First-principles data

r2SCAN predicts that N on O's site in amorphous InGaZnO4 of low density (5.53 g/cm³) (at an O site originally bonded to Ga at 1.85 Å, Zn at 1.87 Å, Zn at 1.97 Å) (remark: a learned potential made the glass; not checked against measurements, and a related check on crystals missed; a single hole may be bound too weakly; one site in one model; in a larger cell the conduction band may take its electrons) has an acceptor level (0/-1) below E_c of -0.33 eV and an acceptor level (0/-1) above E_v of 1.83 eV.